Computed values

1. intermediate of the gas-phase ligand exchange Ni(CH2CHCH2)Cp + Al(C2H5)3 → Ni(C2H5)Cp + Al(CH2CHCH2)(C2H5)2, singlet, with both the old and the new bonds: ωB97X-D3(BJ) r_Ni–C (bond cleaved in the reaction) 2.04 angstrom, Ni–C Mayer BO (bond cleaved in the reaction) 1.15, r_Al–C (bond cleaved in the reaction) 2.33 angstrom, Al–C Mayer BO (bond cleaved in the reaction) 0.27, r_Ni–C (bond formed during the reaction) 1.99 angstrom, Ni–C Mayer BO (bond made in the reaction) 0.77